At the r²SCAN level, olivine-type Mg2SnS4 (at 300 kelvin) shows a wavenumber below which modes carry 50% of the heat in a polycrystal with 100 nm grains of 55 cm⁻¹ and a wavenumber below which modes carry 90% of the heat in a polycrystal with 100 nm grains of 158 cm⁻¹.

According to r²SCAN, MgTaNbO6 (space group P21212, orthorhombic) (at 600 kelvin) has a wavenumber below which modes carry 50% of the heat in a polycrystal with 100 nm grains of 69 cm⁻¹ and a wavenumber below which modes carry 90% of the heat in a polycrystal with 100 nm grains of 277 cm⁻¹.